DFT results

La6ScSe8 (Fm-3m) by r2SCAN+rVV10 -> average Bader charge of La 1.62 e, average Bader charge of Sc 1.73 e, average Bader charge of Se -1.43 e
EuPt2InSi (P4/nmm) by r²SCAN -> average Bader charge of Eu 1.46 e, average Bader charge of Pt -1.44 e, average Bader charge of In 0.38 e, average Bader charge of Si 1.03 e
Sr2Mg2As3 (C2/m) by r2SCAN+rVV10 -> average Bader charge of Sr 1.43 e, average Bader charge of Mg 1.58 e, average Bader charge of As -2.00 e
Ni9PdAl2 (P4/mmm) by r²SCAN -> average Bader charge of Ni -0.41 e, average Bader charge of Pd -0.37 e, average Bader charge of Al 2.04 e